DFT results

- SiO2(101) surface (α-cristobalite) bearing 4.9 OH/nm² as single silanols, reaction O-H* + Co(acac)2 → O-Co(acac)* + Hacac (first ligand exchange), slab model with a 1.63 nm² lateral cell: RPBE//r2SCAN+rVV10 (remark: r2SCAN+rVV10 missed its lab check on barriers; a structure isn't fully relaxed) apparent activation energy (TS relative to the separated reactants) 1.01 eV
- GeSe in the amorphous state, reaction Ge-Se + NH3 → Ge-NH2 + H-Se of one molecule with one Ge-Se bond, one representative site, d(Ge–Se) = 2.4 Å, ∠Ge–Se–Ge = 98°, attacked Ge bound to 4 Se, leaving Se to 2 Ge: PBE0-D3(BJ) on r2SCAN+rVV10 geometries (remark: barely checked against measurements; a learned potential made the glass; probably about 0.2 eV too low, to judge by coupled cluster on molecules; a higher saddle may lie on the way) reaction barrier measured from the free molecule and the empty glass 1.50 eV